Computed values

DFT-r2SCAN run on magnesium indium oxide in P21/m, no. 11 finished: average distance between Mg and its 5 nearest neighbours = 2.074 Å